Computed values

Formula & Symmetry & Case & Method & Remark & Result & measured \\
\hline
ordered Ge₀.₁₂₅Si₀.₈₇₅ & Cmm2, No. 35 & (010) surface, H-capped slab of thickness 9.5 Å & LDA & - & electron affinity χ 4.05 eV & - \\
Ru₂CoNi & Pmmm, No. 47 & (110) surface, t_film = 6.3 Å & PBEsol & - & mean nearest-neighbour distance 2.501 angstrom; slab thickness between the outermost nuclei 4.100 angstrom; smallest interatomic separation 2.466 angstrom & - \\
SnGeSiN₄ & Pm, No. 6 & Sb-for-Sn substitution (site 1 of 2), site fraction 1/4 & PBEsol & - & energy of substitution 1.69 eV & - \\
KO3Br & R3m & (11-20) surface, 12.1 Å film & PBE+D3(BJ) & - & electron affinity χ 2.51 eV & - \\
sulvanite-type copper tantalum selenide & P-43m, No. 215 & - & PBE & - & Γ-point frequency of the computational cell's topmost phonon branch 270.1 cm⁻¹ & - \\
wurtzite gallium monophosphide & P6₃mc, No. 186 & (11-20) surface, t_film = 9.6 Å & PBEsol & - & electron affinity χ 3.95 eV & GaP (zincblende, F-43m): electron affinity 3.8 eV (298 K) \\
SrGaAl & P-6m2 & (11-20) surface, 6.6 Å film & LDA & doubtful: it includes the strain energy of another functional's geometry & specific surface energy 1.16 J/m^2 & - \\
InAlO₃ & C2/m, No. 12 & - & PBE & - & formation enthalpy -2.25 eV atom⁻¹ & - \\